1. reaction MoBr4(g) + 1/2 N2H4(g) → MoN(s) + 2 Br2(g) + H2(g): rev-vdW-DF2 (remark: this method missed its lab check, putting depositions too far uphill) reaction energy from total electronic energies 1.34 eV, reaction free energy at 200 °C with each gas at 1 bar 0.46 eV, reaction free energy at 300 °C with each gas at 1 bar 0.33 eV, reaction free energy at 400 °C with each gas at 1 bar 0.20 eV
2. reaction 2 Ni(EtCp)2(g) + 54 Al(CH3)2Cl(g) → Ni2Al3(s) + 24 AlH(CH3)2(g) + 27 Al(CH3)Cl2(g) + 18 C2H2(g) + 25 CH3(g): optB88-vdW//rev-vdW-DF2 (remark: this method missed its lab check, putting depositions too far uphill) reaction energy from total electronic energies 101.16 eV, reaction free energy at 200 °C with each gas at 1 bar 68.64 eV, reaction free energy at 300 °C with each gas at 1 bar 63.24 eV, reaction free energy at 400 °C with each gas at 1 bar 57.78 eV
3. reaction Ru(acac)2(CO)2(g) + 3/2 HCHO(g) → Ru(s) + 3 C2H2(g) + 15/2 CO(g) + 11/2 H2(g), acac: acetylacetonate: RPBE//rev-vdW-DF2 (remark: this method missed its lab check, putting depositions too far uphill) reaction energy from total electronic energies 13.98 eV, reaction free energy at 200 °C with each gas at 1 bar 2.82 eV, reaction free energy at 300 °C with each gas at 1 bar 0.86 eV, reaction free energy at 400 °C with each gas at 1 bar -1.09 eV
4. the reaction CoCp(CO)2(g) + 2 Si2Cl6(g) + 5/2 H2(g) → CoSi(s) + 3 SiCl4(g) + CH3CH2CH3(g) + C2H2(g) + 2 CO(g): RPBE//rev-vdW-DF2 (remark: this method missed its lab check, putting depositions too far uphill) reaction energy from total electronic energies -0.21 eV, reaction free energy at 200 °C with each gas at 1 bar -1.14 eV, reaction free energy at 300 °C with each gas at 1 bar -1.38 eV, reaction free energy at 400 °C with each gas at 1 bar -1.61 eV
5. the reaction 5 Ti(C6H6)2(g) + 3 Si2H6(g) → Ti5Si3(s) + 10 C6H6(g) + 3 H2(g) + 3 SiH4(g): optB88-vdW//rev-vdW-DF2 (remark: this method missed its lab check, putting depositions too far uphill) reaction energy from total electronic energies -6.47 eV, reaction free energy at 200 °C with each gas at 1 bar -11.11 eV, reaction free energy at 300 °C with each gas at 1 bar -12.06 eV, reaction free energy at 400 °C with each gas at 1 bar -12.99 eV
6. reaction TiI4(g) + Si3H8(g) → TiSi2(s) + SiI4(g) + 4 H2(g): RPBE//rev-vdW-DF2 (remark: this method missed its lab check, putting depositions too far uphill) reaction energy from total electronic energies 0.28 eV, reaction free energy at 200 °C with each gas at 1 bar -1.10 eV, reaction free energy at 300 °C with each gas at 1 bar -1.36 eV, reaction free energy at 400 °C with each gas at 1 bar -1.62 eV
7. reaction Sc(acac)3(g) + SiH3CH3(g) → ScSi(s) + 9/4 CH3C(O)CHCCH2(g) + 15/4 CO(g) + 19/4 H2(g) + CH4(g), acac: acetylacetonate: rev-vdW-DF2 (remark: this method missed its lab check, putting depositions too far uphill) reaction energy from total electronic energies 14.43 eV, reaction free energy at 200 °C with each gas at 1 bar 6.31 eV, reaction free energy at 300 °C with each gas at 1 bar 4.88 eV, reaction free energy at 400 °C with each gas at 1 bar 3.44 eV
8. reaction 3/7 Mo5Si3(s) + SiH3CH3(g) → 8/7 MoSi2(s) + MoC(s) + 3 H2(g): r²SCAN+rVV10//rev-vdW-DF2 (remark: not checked against measurements) reaction energy from total electronic energies 0.06 eV, reaction free energy at 200 °C with each gas at 1 bar -1.12 eV, reaction free energy at 300 °C with each gas at 1 bar -1.30 eV, reaction free energy at 400 °C with each gas at 1 bar -1.48 eV